{"formula": "Ga3P2As", "sg": "C2/m", "xc": "DFT (PBEsol)", "formation energy [eV per atom]": -0.24}
{"formula": "Sn2GaAg", "sg": "P4/mmm", "xc": "DFT (PBEsol)", "volume [Å³ per atom]": 21.7}
{"formula": "SnS2", "sg": "Fd-3m", "xc": "DFT (PBEsol)", "calculated smallest direct gap [eV]": 1.160, "experimental value": "SnS2 (CdI2 type (C6), P-3m1): smallest direct gap = 2.88 eV (direct transition, optical absorption)"}
{"formula": "Hf2TiS5Se", "sg": "Cm", "case": "+3% uniaxial strain along [100]", "xc": "HSE06+D3(BJ)", "calculated smallest direct gap [eV]": 1.154, "energy relative to the unstrained cell [meV/atom]": 2.304, "uniaxial stress, positive in tension [GPa]": 1.118}
{"formula": "SnZnCs2Te4", "sg": "I-42m", "xc": "DFT (PBEsol)", "elastic constant C13 [GPa]": 7.41, "elastic constant C33 [GPa]": 49.66, "elastic constant C44 [GPa]": 7.46, "Poisson's ratio (Hill average)": 0.282, "longitudinal speed of sound in a polycrystal [km/s]": 2.328, "transverse speed of sound in a polycrystal [km/s]": 1.282}
{"formula": "ordered ZnSnP1.5Sb0.5", "sg": "C2", "xc": "HSE06 hybrid DFT", "calculated band gap [eV]": 1.05}
{"formula": "CMo2", "sg": "P-3m1", "case": "+0.75% biaxial strain in the (10-10) plane", "xc": "r2SCAN+rVV10", "density of states within about 0.2 eV of the Fermi level [states/eV per atom]": 0.473, "mean Fermi velocity [10⁵ m/s]": 6.448, "energy relative to the unstrained cell [meV/atom]": 2.456, "mean in-plane stress, positive in tension [GPa]": 4.244}
{"formula": "Cu2PS4", "sg": "I-42m", "xc": "MGGAC", "density of states within about 0.2 eV of the Fermi level [states/eV per atom]": 0.981}
{"formula": "Al3Pd2Ag2", "sg": "Imm2", "xc": "r2SCAN meta-GGA", "density of states within about 0.4 eV of the Fermi level [states/eV per atom]": 0.296, "highest zone-centre vibration of the computed cell [cm⁻¹]": 310.1}
{"formula": "WLa6O12", "sg": "R-3", "xc": "MS1", "calculated band gap [eV]": 3.65}
{"formula": "InAgAt4", "sg": "I-4", "xc": "DFT (PBEsol)", "lowest optical phonon at the zone centre (negative if imaginary) [cm⁻¹]": 19.81}
{"formula": "Ag2VPO6", "sg": "C2/m", "case": "at 4 GPa", "xc": "DFT (PBEsol)", "mean electronic relative permittivity": 5.495, "long-wavelength refractive index (mean over directions)": 2.344}
{"formula": "RuWVC", "sg": "P-6m2", "xc": "OFR2", "formation energy [eV per atom]": -0.24}
{"formula": "WMoRu", "sg": "P4/nmm", "case": "on the lattice of NbMoRu", "xc": "rev-vdW-DF2", "density of states within about 0.2 eV of the Fermi level [states/eV per atom]": 0.741}
{"formula": "Zn3SSe2", "sg": "P3m1", "xc": "M06-SX", "calculated band gap [eV]": 2.68}
{"formula": "GaBP2", "sg": "P3m1", "xc": "r2SCAN meta-GGA", "formation energy [eV per atom]": -0.23}